LAK on r²SCAN geometries predicts that a Zn atom (bonded to 4 O; 2.62 Å from the defect) at interstitial H (charge -1; as H on metal; nearest metals Ga at 1.8 Å, In at 2.1 Å, Zn at 2.6 Å, Zn at 2.7 Å and In at 3.0 Å) in amorphous InGaZnO_x (In/Ga/Zn molar ratio 2/1/1) (remark: such values missed their lab check; a learned potential made the glass; usually not the lowest form at this charge) has a quadrupole coupling C_Q of ⁶⁷Zn of 10.5 MHz.

scalar-relativistic Hartree-Fock gives the isolated neutral Be–F diatomic system (lowest potential curve found, separated-atom asymptote set to zero) (remark: not checked against measurements) an interaction energy (0.05 Å apart) of 7545.9 eV, an interaction energy (0.07 Å apart) of 4849.3 eV, an interaction energy (0.1 Å apart) of 2930.5 eV, an interaction energy (0.125 Å apart) of 2078.9 eV, an interaction energy (0.15 Å apart) of 1534.2 eV and an interaction energy (0.2 Å apart) of 901.0 eV.